Pb2CdSTe2 (11-20) (space group P-3m1), t_film = 10.8 Å / PBEsol / ionization energy 4.71 eV
RuPSe (space group P21/c), (010) surface, 5.9 Å film / PBEsol / ionization energy 4.95 eV
YScTe3 (space group P21/m), (010) surface, 8.4 Å film / r2SCAN / ionization energy 5.86 eV
UNCl (100) (space group P4/nmm), t_film = 3.8 Å / MS1 / ionization energy 3.84 eV
CsBr2 (110) (space group I4/mmm), t_film = 6.9 Å / MS1 / ionization energy 5.79 eV
InGa4As2Sb3 (space group I-4m2), (100) surface, 4.3 Å film / PBEsol / ionization energy 4.63 eV
Mo2SSe2Te (space group C2/m), two-dimensional crystal, 1-layer / r2SCAN+D3(BJ) (remark: doubtful) / ionization energy 5.10 eV
In3Ga2P4Sb (space group Cm), (010) surface, 6.2 Å film / HISS / ionization energy 5.79 eV
ordered Ga0.2Al0.8N (110) (space group I4/m), t_film = 13.7 Å / LDA / ionization energy 5.45 eV
Pb2O3 (001) (space group P21/c), t_film = 7.2 Å / LDA / ionization energy 5.87 eV
Rb2MoO2S2 (001) (space group C2/c), t_film = 8.4 Å / r2SCAN / ionization energy 5.93 eV
SrW2O6 (space group C2/m), (010) surface, 17.6 Å film / r2SCAN / ionization energy 6.23 eV
Ra2TlTaO6 (space group Fm-3m), (110) surface, 9.0 Å film / HSE06 / ionization energy 6.32 eV
In2SnTeO8 (010) (space group Cmmm), t_film = 10.5 Å / r2SCAN / ionization energy 7.63 eV
Ba2CoB2O6 (010) (space group C2/m), t_film = 7.9 Å / r2SCAN (remark: not the ground state) / ionization energy 4.23 eV
Na6OTe2 (10-10) (space group P-3m1), t_film = 5.9 Å / MS0 / ionization energy 4.67 eV
HgZn4S4Se (space group Imm2), (100) surface, 3.9 Å film / r2SCAN / ionization energy 5.88 eV
RbScTe2 (space group R-3m), (11-20) surface, 8.5 Å film / r2SCAN+D3(BJ)-ATM / ionization energy 4.50 eV
CuV2O6 (110) (space group P-1), t_film = 12.8 Å / WC / ionization energy 7.70 eV
In2Ga3As2Sb3 (space group Imm2), (100) surface, 8.6 Å film / TASK / ionization energy 4.69 eV
Cu2HgGeS3Te (space group Cm), (010) surface, 4.0 Å film / rev-vdW-DF2 / ionization energy 5.81 eV
SrAg2SeTe (11-20) (space group P3m1), t_film = 6.8 Å / MS0 / ionization energy 4.37 eV
CdZn2S3 (space group Imm2), (100) surface, 3.9 Å film / HISS / ionization energy 7.10 eV
Cs2LiFeCl6, (110) film, about 14 Å thick, with Br for the outermost Cl / HISS / ionization energy 7.25 eV